First-principles data

Sc6AuLiI12(11-20) surface [R-3, rhombohedral] / r2SCAN+rVV10 / surface energy: 0.24 J m-2
NaThIr3Si3 [P4/nmm], (001) surface / r2SCAN+rVV10 / surface energy: 0.40 J m-2